Calculated properties

1. cesium hexafluorosilicate(110) slab in Fm-3m, 9.4 Å film: DFT-r2SCAN valence band maximum below the vacuum level 8.21 eV
2. zinc-blende SiGe in F-43m, (110) surface, 9.9 Å film, hydrogen-capped: HSE06@PBE computed lowest direct band-gap energy E_dir 1.769 eV
3. TiTaN in Cmmm, (100) surface, 7.0 Å film: DFT-PBE DOS within ~0.2 eV of EF 0.900 states/eV per atom
4. Li2AgCl3 in Immm, (010) surface, 10.5 Å film: DFT-PBEsol CBM depth below vacuum 2.85 eV
5. VHf2C3 in Immm: DFT-PBEsol average volume per atom 11.2 Å³ per atom
6. iridium oxide(001) slab in Pa-3, 4.9 Å film: DFT-r2SCAN DOS within ~0.2 eV of EF 0.774 states/eV per atom
7. Ni2CoFe2(110) slab in I4/mmm, 5.2 Å film: DFT-PBEsol DOS within ~0.2 eV of EF 1.315 states/eV per atom, spin polarisation near the Fermi level -65.16 %, max. atomic spin moment ms 2.884 μB
8. Bi2O2Se in I4/mmm, (101) surface, 11.1 Å film: HSE06@PBE valence band maximum below the vacuum level 5.10 eV [experimental value: Bi2O2Se (I4/mmm): ionisation energy 5.1 eV (n-type, valence band level)]
9. CoMnTi2 in P4/mmm: SevenNet-l3i5 (machine-learned potential) Voigt–Reuss–Hill shear modulus 53.08 GPa, Young's modulus E in the Hill approximation 146.7 GPa, C11 276.9 GPa, C12 169.3 GPa, C13 168.9 GPa, C33 297.5 GPa
10. InBi2SbS2Te4 in Pm, nanosheet, 3 layers: PBE+D3(BJ) cleavage energy 0.42 J m-2
11. wurtzite gallium phosphide(11-20) slab in P63mc, 7.7 Å film: HSE06@PBE valence band maximum below the vacuum level 5.97 eV [experimental value: GaP (F-43m): ionisation energy 6 eV (approximate)]
12. In6P3As2Sb in P1, neutral interstitial In, 24-atom cell, from the pure elements: DFT (LDA) (remark: doubtful: it includes the strain energy of another functional's geometry) formation energy 2.30 eV